Computed values

1. F-terminated amorphous SiO2 (4.1 F nm⁻²), surface O atom (bonded to Si, and to C of the adsorbate; 1.7 Å below the adsorbate-free surface's top heavy atom) beside reacted CF2 (inserted into a surface Si-O bond), areal coverage of 0.69 per square nanometer: r2SCAN ΔSCF on r2SCAN+rVV10 geometries (remark: its lab check passed, but had no case like this; one small patch, and a learned potential made the glass; the surface is metastable, as it has a lower form; other products may be lower) binding energy E_b of the oxygen 1s level with respect to the vacuum level of the surface without adsorbates (calibrated to one measured line) 539.33 eV, O 1s core-level shift with respect to the substrate line 0.53 eV, initial-state part of BE(O 1s) − BE(substrate O 1s) 0.38 eV, final-state (screening) contribution to the O 1s binding energy shift from the substrate line 0.15 eV
2. surface-hydroxylated m-HfO2(-111) (2.3 OH_t and 2.3 OH_br per nm²), surface O atom (bonded to H and Hf, and to Si of the adsorbate; donating an H bond to F; 0.2 Å above the adsorbate-free surface's top heavy atom) beside reacted SiMe3F (split into C3H9Si (on O) and F (on Hf)), areal coverage of 0.76 per square nanometer: r2SCAN ΔSCF on r2SCAN+rVV10 geometries (remark: its lab check passed, but had no case like this; other products may be lower) binding energy E_b of the oxygen 1s level with respect to the vacuum level of the surface without adsorbates (calibrated to one measured line) 537.70 eV, O 1s core-level shift with respect to the substrate line 2.50 eV, initial-state part of BE(O 1s) − BE(substrate O 1s) 1.25 eV, final-state (screening) contribution to the O 1s binding energy shift from the substrate line 1.25 eV